SiO2 on Si(001) (model 2), Si dangling bond (backed by three Si, a model of the Pb1 centre) near the interface, 1.1 Å into the Si from interface 2, total charge 0, reaction: Si-H → H in one of that atom's back bonds
functional: RPBE + transition-state theory with a kT/h prefactor
remark: one path at one site in one model; the bonds that change differ from those named; an end point may not be fully relaxed; more than one step, with one saddle converged; the path dips below its end; the same calculation in HSE06 missed its lab check
log10 k_−1 (k_−1 in s⁻¹, reverse step, ZPE-corrected) at 125 °C: 8.6
log10 k_−1 (k_−1 in s⁻¹, reverse step, ZPE-corrected) at 400 °C: 10.6

oxygen vacancy near the a-HfO2/a-SiO2 interface, 5.5 Å into the amorphous HfO2 from interface 1, total charge +2, reaction: H in the O vacancy + H on a nearby anion → the vacancy + H2
functional: HISS + transition-state theory with a kT/h prefactor
remark: one path at one site in one model; the products have a lower arrangement; not checked against measurements
log10 k_−1 (k_−1 in s⁻¹, reverse step, ZPE-corrected) at 125 °C: 8.5
log10 k_−1 (k_−1 in s⁻¹, reverse step, ZPE-corrected) at 400 °C: 10.5

As_2O≡Ga• centre near the interface of Al2O3 on Ga-terminated GaAs(001), 0.5 Å into the GaAs from interface 2, the lower cation-terminated (001) face of GaAs against Al2O3, total charge 0, reaction: Ga• + H2O → Ga-OH + H
functional: HISS + transition-state theory with a kT/h prefactor
remark: one path at one site in one model; the released atom ends up bonded, not free; the products have a lower arrangement; not checked against measurements
log10 k_−1 (k_−1 in s⁻¹, reverse step, ZPE-corrected) at 125 °C: 4.2
log10 k_−1 (k_−1 in s⁻¹, reverse step, ZPE-corrected) at 400 °C: 8.0

a Ga dangling bond (backed by three N) near the interface of Al2O3 on Al0.25Ga0.75N(0001), 0.9 Å into the Al0.25Ga0.75N from interface 1, the Ga face, (0001), of Al0.25Ga0.75N against Al2O3, total charge 0, reaction: Ga• + H2O → Ga-OH + H
functional: r²SCAN + transition-state theory with a kT/h prefactor
remark: one path at one site in one model; the released atom ends up bonded, not free; not checked against measurements
log10 k_−1 (k_−1 in s⁻¹, reverse step, ZPE-corrected) at 125 °C: 6.5
log10 k_−1 (k_−1 in s⁻¹, reverse step, ZPE-corrected) at 400 °C: 9.3